Computed values

tungsten impurity at the CSL Σ9 (221)[1-10] symmetric tilt boundary in fcc copper, 0.77 nm² per solute atom; DFT (r2SCAN) (remark: this method missed its lab check); minimum segregation energy over all sites, relative to a substitutional site in bulk Cu (negative if bound) -0.18 eV